Calculated properties

ordered Na1.25Li0.75O in P-43m by PBEsol (remark: doubtful: the cell and its end members may not have kept one structure) -> energy of mixing from Li2O and Na2O in the Fm-3m structure 114.4 meV/atom